First-principles data

Crystal, Space group, System, Theory, Remark, Result
TiNi4Zn2Ge, "P4/mmm, No. 123", "P4/mmm-ordered, unlike-pair fraction 67%", r2SCAN+rVV10, -, density of states within about 0.4 eV of the Fermi level 0.575 states/eV per atom; energy relative to the P4/mmm order with 100% unlike pairs -42.81 meV/atom
SnIn2Se4, "R3m, No. 160", "R3m-ordered, unlike-pair fraction 10%", rev-vdW-DF2, -, density of states within about 0.4 eV of the Fermi level 0.277 states/eV per atom; energy relative to the R-3m order with 40% unlike pairs 6.686 meV/atom
Zr3RuZn2, "P4/mmm, No. 123", -, SG4, "doubtful: the average over energy may be far from the value at the Fermi level itself, and can even change the other way", density of states within about 0.4 eV of the Fermi level 0.552 states/eV per atom
Nb2V2Pt, "Pm, No. 6", "Pm-ordered, unlike-pair fraction 52%", r2SCAN, -, density of states within about 0.4 eV of the Fermi level 1.044 states/eV per atom; energy relative to the P2/m order -14.55 meV/atom
MgScTi4Co6, "I4/mmm, No. 139", external pressure of 15 GPa, PBEsol, -, density of states within about 0.4 eV of the Fermi level 0.856 states/eV per atom; largest spin moment on one atom 0.000 μB
TiWAl10, P312, -, SCAN+rVV10, -, density of states within about 0.4 eV of the Fermi level 0.345 states/eV per atom; spin polarisation near the Fermi level -30.76 %
Mo3GaC2, "P6_3/mmc, No. 194", -, r2SCAN, -, density of states within about 0.4 eV of the Fermi level 0.651 states/eV per atom; shear modulus (Hill average) 110.0 GPa; Young's modulus (Hill average) 285.1 GPa; elastic constant C11 376.8 GPa; elastic constant C12 166.9 GPa; elastic constant C13 163.2 GPa
Ni2GaS3, "Cm, No. 8", ordered Imm2 structure, r2SCAN, -, density of states within about 0.4 eV of the Fermi level 0.814 states/eV per atom; energy relative to the Cc order 7.226 meV/atom
Ca2CrP3, "P-1, No. 2", "biaxial ε∥ = -3%, (001) plane", LDA, -, density of states within about 0.4 eV of the Fermi level 0.461 states/eV per atom
Sc2Co4SnGe, "P4/nmm, No. 129", at the lattice parameters of Sc2Ir4SnGe, PBEsol, -, density of states within about 0.4 eV of the Fermi level 0.842 states/eV per atom; shear modulus (Hill average) 47.73 GPa; Young's modulus (Hill average) 118.8 GPa; elastic constant C11 138.4 GPa; elastic constant C12 74.86 GPa; elastic constant C13 45.57 GPa
MnFeGe2, "P4/mmm, No. 123", "P4/mmm-ordered, unlike-pair fraction 33%", PBEsol, -, density of states within about 0.4 eV of the Fermi level 0.805 states/eV per atom; spin polarisation near the Fermi level -31.59 %; largest spin moment on one atom 0.771 μB; energy relative to the P4/mmm order with 67% unlike pairs 3.886 meV/atom
Cd2SnHg3Te6, "Cm, No. 8", external pressure of 4 GPa, r2SCAN, -, density of states within about 0.4 eV of the Fermi level 0.287 states/eV per atom
holmium polonide (HoPo), "I4/mmm, No. 139", "biaxial ε∥ = +1%, (001) plane", MS-PBEl, -, density of states within about 0.4 eV of the Fermi level 1.035 states/eV per atom; largest spin moment on one atom 3.407 μB
W3MoN4, "Fdd2, No. 43", -, PBEsol, -, density of states within about 0.4 eV of the Fermi level 0.516 states/eV per atom; energy relative to the Imm2 order 0.667 meV/atom
Ni7PtSn8, "P-3m1, No. 164", under uniaxial strain of -1.5% in the [1-100] direction, HISS, -, "density of states within about 0.4 eV of the Fermi level 0.323 states/eV per atom; energy relative to the unstrained cell 1.359 meV/atom; uniaxial stress, positive in tension -1.689 GPa"
PtNi4, I4/mmm, spins alternating (110) planes, PBEsol, -, density of states within about 0.4 eV of the Fermi level 2.147 states/eV per atom; largest spin moment on one atom 0.000 μB; energy relative to the ferromagnetic start 32.99 meV per Ni atom
Pt2PdFe9, P4/mmm, -0.5% uniaxial strain along [001], r2SCAN, -, density of states within about 0.4 eV of the Fermi level 0.861 states/eV per atom; spin polarisation near the Fermi level -68.68 %; largest spin moment on one atom 2.977 μB
NbZrPt2S8, C2/m, -, rev-vdW-DF2, -, density of states within about 0.4 eV of the Fermi level 0.253 states/eV per atom
TiTa2SnS8, "P2/m, No. 10", at the lattice parameters of TiTa2VS8, LDA, -, density of states within about 0.4 eV of the Fermi level 0.389 states/eV per atom
CoPt2Ni3Si6, "P4mm, No. 99", "uniaxial [110] strain of +1%, laterally clamped", r2SCAN, -, "density of states within about 0.4 eV of the Fermi level 0.255 states/eV per atom; energy relative to the unstrained cell 1.194 meV/atom; uniaxial stress, positive in tension 3.133 GPa"
Pb4GeSi7, "P3m1, No. 156", external pressure of 2 GPa, r2SCAN, doubtful: the cell's symmetry or starting geometry may have kept it from a lower structure, density of states within about 0.4 eV of the Fermi level 0.399 states/eV per atom
Ba8LaYC10, "P4, No. 75", at the lattice parameters of Ba8LaYO10, PBEsol, -, density of states within about 0.4 eV of the Fermi level 0.953 states/eV per atom
Pt3AuPd2Cu6, "I4mm, No. 107", -, PBEsol, "doubtful: the average over energy may be far from the value at the Fermi level itself, and can even change the other way", density of states within about 0.4 eV of the Fermi level 0.813 states/eV per atom
Hf3Ti3Ni4Zn2, I4mm, I4mm order with 78% unlike pairs, OFR2, -, density of states within about 0.4 eV of the Fermi level 1.139 states/eV per atom
Pt4NiAg, "P4/mmm, No. 123", opposite spins on successive (001) layers, BEEF-vdW, -, density of states within about 0.4 eV of the Fermi level 1.135 states/eV per atom; largest spin moment on one atom 0.810 μB
Mn6Fe3Co2Ni, "Cm, No. 8", -, r2SCAN+rVV10, -, density of states within about 0.4 eV of the Fermi level 1.268 states/eV per atom
cubic V4GaS8, -, -, WC, -, density of states within about 0.4 eV of the Fermi level 0.661 states/eV per atom
tin ditelluride (SnTe2), "P2_1/c, No. 14", -, rev-vdW-DF2, -, density of states within about 0.4 eV of the Fermi level 0.285 states/eV per atom
TaSn3Se6Te2, P-6m2, -, LDA, -, density of states within about 0.4 eV of the Fermi level 0.517 states/eV per atom
FePdPt2Ni4, "P-4m2, No. 115", -, r2SCAN, -, density of states within about 0.4 eV of the Fermi level 0.859 states/eV per atom; spin polarisation near the Fermi level -66.66 %; largest spin moment on one atom 3.264 μB
HfTi2Cu4Si4, Imm2, -, BEEF-vdW, -, density of states within about 0.4 eV of the Fermi level 0.520 states/eV per atom
V2TiReS8, "Pm, No. 6", -, LDA, -, density of states within about 0.4 eV of the Fermi level 0.521 states/eV per atom